Calculated properties

Compound	Space group	Functional	Remark	Energy relative to the composition-weighted average of Al4BSb5 and Al4BAs5 in their Imm2 forms [meV per atom]
Al4BSbAs4	Imm2	r²SCAN	doubtful: it includes the strain energy of another functional's geometry	-27.46